Simulation summary

ordered Mg0.75Zn0.25S in P-43m, cubic by Boltzmann equation in r²SCAN -> share of the lattice thermal conductivity that is tunnelling between modes at 300 K by the Boltzmann equation in r2SCAN 1.53 %, ratio of the best direction's lattice thermal conductivity to the worst's at 300 K by the Boltzmann equation in r2SCAN 1.00, lattice thermal conductivity in r2SCAN at 300 K in the worst direction 17.7 W/(m K), mean width of the phonons, as a share of their frequency, at 300 K by the Boltzmann equation in r2SCAN 0.78 %, mean lattice thermal conductivity at 300 K by the Boltzmann equation in r2SCAN 17.72 W/(m K)
Ag2ZnGeTe4 in I-42m, tetragonal by Boltzmann equation in r²SCAN+rVV10 -> share of the lattice thermal conductivity that is tunnelling between modes at 300 K by the Boltzmann equation in r2SCAN 7.78 %, mean width of the phonons, as a share of their frequency, at 300 K by the Boltzmann equation in r2SCAN 4.31 %
BaCaFeN2 in C2/m by Boltzmann equation in r²SCAN -> share of the lattice thermal conductivity that is tunnelling between modes at 300 K by the Boltzmann equation in r2SCAN 1.91 %, mean width of the phonons, as a share of their frequency, in r2SCAN at 300 K 1.9 %
Bi2AsS2 in C2/m, monoclinic by Boltzmann equation in r²SCAN+rVV10 -> share of the lattice thermal conductivity that is tunnelling between modes at 300 K by the Boltzmann equation in r2SCAN 6.00 %, ratio of the best direction's lattice thermal conductivity to the worst's at 300 K by the Boltzmann equation in r2SCAN 2.94, lattice thermal conductivity in r2SCAN with dispersion forces at 300 K in the worst direction 1.18 W/(m K), mean width of the phonons, as a share of their frequency, in r2SCAN with dispersion forces at 300 K 3.1 %, mean lattice thermal conductivity at 300 K by the Boltzmann equation in r2SCAN 2.00 W/(m K)
Al11O15N in P1, triclinic by Boltzmann equation in r²SCAN -> share of the lattice thermal conductivity that is tunnelling between modes at 300 K by the Boltzmann equation in r2SCAN 2.64 %, ratio of the best direction's lattice thermal conductivity to the worst's at 300 K by the Boltzmann equation in r2SCAN 1.16, lattice thermal conductivity in its worst direction at 300 K by the Boltzmann equation in r2SCAN 26.05 W/(m K), mean width of the phonons, as a share of their frequency, at 300 K by the Boltzmann equation in r2SCAN 0.72 %, mean lattice thermal conductivity at 300 K by the Boltzmann equation in r2SCAN 28.48 W/(m K), mean lattice thermal conductivity in r2SCAN at 300 K in grains of 20 nm 6.8 W/(m K)
BeGaBO4 in I-4 by Boltzmann equation in r²SCAN -> share of the lattice thermal conductivity that is tunnelling between modes at 300 K by the Boltzmann equation in r2SCAN 0.23 %, ratio of the best direction's lattice thermal conductivity to the worst's at 300 K by the Boltzmann equation in r2SCAN 1.03, lattice thermal conductivity in its worst direction at 300 K by the Boltzmann equation in r2SCAN 46.01 W/(m K), mean width of the phonons, as a share of their frequency, at 300 K by the Boltzmann equation in r2SCAN 0.54 %, mean lattice thermal conductivity at 300 K by the Boltzmann equation in r2SCAN 46.95 W/(m K)
PbSn2GeTe4 in Pm by Boltzmann equation in r²SCAN+rVV10 -> share of the lattice thermal conductivity that is tunnelling between modes at 300 K by the Boltzmann equation in r2SCAN 7.13 %, ratio of the best direction's lattice thermal conductivity to the worst's at 300 K by the Boltzmann equation in r2SCAN 3.44, lattice thermal conductivity in its worst direction at 300 K by the Boltzmann equation in r2SCAN 0.45 W/(m K), mean width of the phonons, as a share of their frequency, at 300 K by the Boltzmann equation in r2SCAN 2.40 %, mean lattice thermal conductivity at 300 K by the Boltzmann equation in r2SCAN 1.01 W/(m K)
ZnBeTe2 in P-4m2, tetragonal by Boltzmann equation in r²SCAN+rVV10 -> share of the lattice thermal conductivity that is tunnelling between modes at 300 K by the Boltzmann equation in r2SCAN 0.19 %, ratio of the best direction's lattice thermal conductivity to the worst's at 300 K by the Boltzmann equation in r2SCAN 1.20, lattice thermal conductivity in its worst direction at 300 K by the Boltzmann equation in r2SCAN 18.86 W/(m K), mean width of the phonons, as a share of their frequency, at 300 K by the Boltzmann equation in r2SCAN 0.50 %, mean lattice thermal conductivity in r2SCAN with dispersion forces at 300 K 21.4 W/(m K)